Calculated properties

With r2SCAN+rVV10, we obtain for FeB-type HfSi(210) with a K(110) overlayer a work of separation of 0.88 J/m², a contact angle of 0 degrees and a spacing of 2.60 Å. With r2SCAN+rVV10, we obtain for C2/m TaAs2(20-1) on I4/mmm Na4OI2(001) (remark: this method failed a lab check: work of separation) a work of separation of 0.27 J/m². With HSE06 + SOC, we obtain for Hg0.5Zn0.125Cd0.375Te/Cd0.3125Mg0.6875Te on CdTe(001) an electron barrier from the first layer into the second of 1.186 eV, a hole barrier from the first layer into the second of 0.690 eV, a theoretical first layer's gap of 0.438 eV and a theoretical second layer's gap of 2.313 eV. With r2SCAN with HSE06 band edges, we obtain for a C$_{49}$-TiSi$_2$/Si(111) stack, with segregated O (remark: this method failed its lab check) an electron barrier of 0.38 eV and a hole barrier of 0.73 eV. With r2SCAN+rVV10 with HSE06 band edges, we obtain for the R-3m Bi(0001)/P2$_1$/c GeS$_2$(001) contact (remark: this method failed a lab check: a barrier's change between two metals on one substrate) an electron barrier of 0.52 eV and a hole barrier of 2.94 eV. Calculations on the P6$_3$/mmc BN(0001)/Pm-3m Ca$_3$SnO(110) heterojunction with r2SCAN+rVV10 with HSE06 band edges yield a valence offset (film less substrate) of -5.37 eV and a conduction offset (film less substrate) of -0.10 eV. With HSE06 + SOC, we obtain for Cd$_{0.3125}$Mg$_{0.6875}$S$_{0.25}$Se$_{0.75}$/Hg$_{0.0625}$Mg$_{0.9375}$S$_{0.6875}$Se$_{0.3125}$, coherently strained to (001)-oriented ZnSe$_{0.6875}$Te$_{0.3125}$ an electron barrier from the first layer into the second of 0.213 eV, a hole barrier from the first layer into the second of 0.458 eV, a theoretical first layer's gap of 2.794 eV and a theoretical second layer's gap of 3.465 eV. With a dielectric-dependent hybrid + SOC, we obtain for PbTiO$_3$/SrTi$_x$Ge$_{1-x}$O$_3$ (x = 0.25), coherently strained to (001)-oriented SrTiO$_3$ a hole barrier from the first layer into the second of 1.034 eV, a theoretical first layer's gap of 2.410 eV and a theoretical second layer's gap of 4.123 eV. With r²SCAN, we obtain for a WC/AlN(10-10) stack an interface energy of 3.75 J/m². With r2SCAN with hybrid band edges, we obtain for a GaN channel with an amorphous Hf$_{0.7}$Y$_{0.3}$O$_{1.85}$ dielectric (remark: a learned potential made the glass) a hole barrier of 1.172 eV. Calculations on I-42d ZnSnP2(110) on P-4m2 AlInAs2(100) [zincblende (110)] with r2SCAN+rVV10 yield a work of separation of 1.83 J/m², a shortest distance across of 2.37 Å and an interface dipole of 0.07 eV. Calculations on R3m RbIO$_3$(11-20)/Pna2$_1$ CdP$_2$(100) with r2SCAN+rVV10 yield a work of separation of 0.36 J/m², a shortest distance across of 2.37 Å and an interface dipole of -0.65 eV.